{"formula": "SrAg5F8", "sg": "I-4m2, no. 119", "xc": "r2SCAN", "electron band mass [mₑ]": 3.80}